Calculated properties

compound & case & method & remark & reaction energy of the ligand's uptake [eV] \\
\hline
fluorine-terminated m-HfO$_2$(-111) with a F surface density of 18.3 nm⁻² & reaction HfH2* + F* + H2(g) → HfH3* + HF(g) at a top Hf atom (originally bonded to 6 F; already out on the surface, 6.3 Å from its lattice site), 1.31 nm² cell of a rebuilt version of the surface & HSE06-D3(BJ)//r²SCAN+rVV10 & not checked against measurements; includes a rearrangement of the surface; the surface has many rebuilt forms, and lower ones may exist; the surface is metastable, as it has a lower form & 1.41 \\
α-AlF$_3$(01-12) plus one AlF$_3$ unit & reaction Al(CH3CN)* + CH3CN(g) → Al(CH3CN)2* at the added Al atom (originally bonded to 5 F), A = 1.92 nm² per surface cell & HSE06-D3(BJ)//r²SCAN+rVV10 & not checked against measurements; a state may be metastable & -1.62 \\